DFT results

Q: What does r2SCAN+rVV10 give for the etch step *YF3 + *O + HF(g) + H2O(g) → *YF3-F + *O-H + H2O(g) (HF splitting its H-F bond over YF3 and O, with H2O as the proton's relay) on fluorinated Ia-3 Y2O3(111) carrying 9.3 F per square nanometre (1.94 nm² surface cell) (remark: the surface has many forms, and lower ones may exist; charges from the smooth valence density)?
A: The Bader charge on the reacting Y in the TS is 2.30 e and the Bader charge on the reacting F in the TS is -0.78 e.